adsorbate-free Co (0001) facet, surface Co atom (bonded to H and 9 Co; level with the adsorbate-free surface's top heavy atom; one of 2 alike) beside reacted SiH(NMe2)3 (split into C6H18N3Si (on Co) and H (on Co)), coverage 1.19 per nm² by PBEsol ΔSCF on r²SCAN+rVV10 geometries (remark: its lab check passed, but had no case like this; other products may be lower; about the mean of a spin-split line) → cobalt 2p3/2 core-electron binding energy shift (ΔCEBE) from the same level in the substrate -0.17 eV